{"compound": "In-Ga-Zn oxide (amorphous, 2:3:1 metal atomic ratio)", "system": "O atom (of a hydroxyl; neighbours In at 2.14 Å (which has 5 O), In at 2.31 Å (6 O), In at 2.38 Å (6 O); H at 0.977 Å; 0.98 Å from the defect) at an O vacancy holding two H (charge +2; as one H on metal and a hydroxyl; the missing O was bonded to 2 In, 1 Ga and 1 Zn; nearest metals Ga at 1.8 Å, In at 2.2 Å, Zn at 2.5 Å, In at 2.5 Å and In at 3.6 Å)", "method": "LAK on r2SCAN geometries", "remark": "such values missed their lab check; a learned potential made the glass; the sign means little, as η is near 1", "oxygen-17 quadrupolar coupling C_Q [MHz]": -5.80, "EFG tensor asymmetry": 0.87}
{"compound": "zinc-blende GaAs", "space_group": "F-43m", "system": "Pd on Ga's site, charge -1, no free-carrier scattering, 1e20 defects/cm³", "method": "HSE06 (partly with r2SCAN force constants) + T-matrix and Boltzmann transport", "remark": "the same calculation in r2SCAN missed its lab check on dopants that give free carriers; rough, as its electronic state depends on the k-points; rough, as an atom is too loosely held to be harmonic; the force constants are rough", "lattice thermal conductivity κL at 300 K in the mass-only approximation for defect scattering [W/(m K)]": 40.9}
{"compound": "B segregant at the Σ11 (113)[1-10] STGB in fcc Ir", "system": "solute coverage of one atom per 0.86 nm²", "method": "DFT-PBEsol", "remark": "the same calculation in r2SCAN missed its lab check", "E_seg,min (from a bulk Ir interstitial site, negative if bound) [eV]": -1.25}
{"compound": "the gas-phase oxidative addition Ir(acac)(cod) + H2O → IrH(acac)(cod)(OH)", "system": "acac: acetylacetonate, cod: 1,5-cyclooctadiene", "method": "ωB97X-D3(BJ)", "Ir Hirshfeld charge (product) [e]": 0.34}